Calculated properties

[r2SCAN] K2OsNbO6 [Fm-3m]: formation energy = -2.1 eV per atom
[r2SCAN+U] Al3CrO6 [C2/m]: volume = 10 Å³ per atom
[r2SCAN] LiScTl [P-6m2]: shear modulus = 42.3 GPa, Young's modulus = 101 GPa
[r2SCAN+rVV10] Li3MnNH2 [P4/nmm]: net magnetic moment = 0.0 μB per atom
[PBE] Hf2GeO6 [C2]: net magnetic moment = 0.0 μB per atom
[r2SCAN] SrZnPF [P4/nmm]: formation energy = -2.1 eV per atom
[r2SCAN+U] CoAlO3 [C2/m]: bulk modulus = 206 GPa
[r2SCAN] Zr3Ru4SnTe2 [P3m1]: volume = 19 Å³ per atom